- Cd2Zn3S3Se2 in R3m, (11-20) surface, 4.0 Å film: HSE06 hybrid DFT surface energy 0.26 J/m²
- Ta<sub>3</sub>Mo in C2/m, #12, (100) surface, 13.8 Å film: EAM (force field) surface energy 2.08 J/m²